DFT results

MgZn4S5 (R3m), biaxially strained by +1.5% in the (0001) plane
functional: PBE+D3
electron effective mass m*: 0.19 m_e

L12 MnPt3 (Pm-3m), spins alternating (110) planes
functional: GGA-PBE
remark: doubtful: it includes the strain energy of another functional's geometry
energy difference ΔE with respect to the ferromagnetically initialised state: 23.85 meV per Mn atom

Co3NiSi8 (Cmmm), P = 4 GPa
functional: GGA-PBE
density of states within about 0.4 eV of the Fermi energy: 0.272 states/eV per atom

spinel MgIn2S4
functional: GGA-PBEsol
ε(0): 12.1

MgSn2O3 (P21/m), uniaxial strain ∥ [010]: +1.2%
functional: PET-OMat-S+D3(BJ) (machine-learned potential)
cell volume per atom: 17.0 Å³ per atom

Ta3As5 (Pmmm), at 12 GPa
functional: PET-MAD-S 1.6 (machine-learned potential)
cell volume per atom: 15.8 Å³ per atom

TaW7 (P2/m)
functional: revTPSS
remark: doubtful: it includes the strain energy of another functional's geometry
formation enthalpy: -0.04 eV per atom

ZrSe2 (P63/mmc)
functional: PBE+D3(BJ)
remark: doubtful
density of states within about 0.2 eV of the Fermi energy: 0.223 states/eV per atom

Ga3B3N4P2 (P3m1)
functional: rev-vdW-DF2
density of states within about 0.4 eV of the Fermi energy: 0.233 states/eV per atom

MgPdF4 (Cmmm), biaxially strained by -1% in the (010) plane
functional: GGA-PBE
longest F–X distance (X = first-shell neighbor): 2.201 Å
strain component in the direction normal to (010): 1.028 %

RuPdNi2Ge4 (Pm), biaxially strained by +1.5% in the (100) plane
functional: GGA-PBE
cell volume per atom: 15.0 Å³ per atom

WC-type NbN (P-6m2)
functional: WC
density of states within about 0.2 eV of the Fermi energy: 0.119 states/eV per atom

Ba3Zr2TiO9 (P4/mmm)
functional: rigid-ion Morse (force field)
remark: without LO-TO splitting
ω_max(Γ): 851 1/cm

CaMg9Co2 (P6/mmm), uniaxial strain ∥ [1-100]: +0.8%
functional: GGA-PBE
cell volume per atom: 22.5 Å³ per atom

GaVC2 (P3m1)
functional: SevenNet-l3i5 (machine-learned potential)
cell volume per atom: 11.7 Å³ per atom

GeSnO4 (C2)
functional: GGA-PBEsol
cell length a: 9.142 Å
b-axis length: 5.310 Å
c-axis lattice parameter: 9.191 Å
volumetric mass density: 3.802 g/cm^3
⟨dNN⟩: 1.841 Å
angle between the a and c axes of the conventional cell: 91.43 degrees

Ta2NbPO2 (Pm)
functional: SevenNet-l3i5 (machine-learned potential)
remark: doubtful: it relaxed to a cell whose proportions differ from the given one's by over 8%
cell volume per atom: 13.2 Å³ per atom

1T-Li2MnO2
functional: SevenNet-l3i5 (machine-learned potential)
remark: without LO-TO splitting
ω_max(Γ): 539 1/cm

PbBeS2 (I4/mcm)
functional: PET-OMat-S (machine-learned potential)
formation enthalpy: -0.57 eV per atom

Pb3S2Se (P-3m1)
functional: HSE
computed E_gap: 0.90 eV

Ag2Cu2OS (Cmm2), uniaxial strain ∥ [100]: -3%
functional: RPBE
computed min. direct gap: 0.564 eV

BeZnS2 (P3m1)
functional: GGA-PBEsol
remark: doubtful
electron effective mass m*: 0.24 m_e

MnFe3 (Pm-3m), +1.5% equibiaxial strain in (001), other strain components zero
functional: MEAM (force field)
remark: without LO-TO splitting
ω_max(Γ): 202 1/cm

KLa2VO6 (C2/m)
functional: PBE+U
formation enthalpy: -3.19 eV per atom